DFT results

Crystal  Symmetry  Theory  Result
orthorhombic KRhNp2S4 (potassium rhodium neptunium sulfide)  Cmcm, no. 63  r²SCAN  avg. Bader vol. (K) 20.2 Å3; avg. Bader vol. (Rh) 19.1 Å3; avg. Bader vol. (Np) 20.1 Å3; avg. Bader vol. (S) 27.0 Å3
hexagonal Mg-Zr-Zn compound MgZr2Zn6  P6/mmm, no. 191  r²SCAN  avg. Bader vol. (Mg) 6.5 Å3; avg. Bader vol. (Zr) 15.8 Å3; avg. Bader vol. (Zn) 19.0 Å3
trigonal PuMnBe2H8 (plutonium manganese beryllium hydride)  P-31m, no. 162  r²SCAN  avg. Bader vol. (Pu) 19.6 Å3; avg. Bader vol. (Mn) 10.5 Å3; avg. Bader vol. (Be) 1.8 Å3; avg. Bader vol. (H) 6.8 Å3
tetragonal Ca2Pt3AgSi4 (calcium platinum silver silicide)  P-4m2, no. 115  r²SCAN  avg. Bader vol. (Ca) 13.1 Å3; avg. Bader vol. (Pt) 25.9 Å3; avg. Bader vol. (Ag) 18.8 Å3; avg. Bader vol. (Si) 13.7 Å3
tetragonal Y-Sc-Ga compound Y3ScGa12  P4/mmm, no. 123  r²SCAN  avg. Bader vol. (Y) 15.1 Å3; avg. Bader vol. (Sc) 11.5 Å3; avg. Bader vol. (Ga) 20.0 Å3
tetragonal Cs2PbSnI6 (cesium lead tin iodide)  P4/mmm, no. 123  r2SCAN+rVV10  avg. Bader vol. (Cs) 47.0 Å3; avg. Bader vol. (Pb) 24.9 Å3; avg. Bader vol. (Sn) 23.7 Å3; avg. Bader vol. (I) 55.1 Å3
tetragonal Zr-Ti-Mo compound ZrTi3Mo2  P4/mmm, no. 123  r²SCAN  avg. Bader vol. (Zr) 21.8 Å3; avg. Bader vol. (Ti) 12.2 Å3; avg. Bader vol. (Mo) 22.6 Å3
La2Cu4ZnGe3  P-4m2  r²SCAN  avg. Bader vol. (La) 21.4 Å3; avg. Bader vol. (Cu) 15.2 Å3; avg. Bader vol. (Zn) 15.8 Å3; avg. Bader vol. (Ge) 20.1 Å3